First-principles data

| Formula | Space group | Theory | B_0 [GPa] |
|---|---|---|---|
| Tl2CdSe2 | Pbam | GGA-PBEsol | 17 |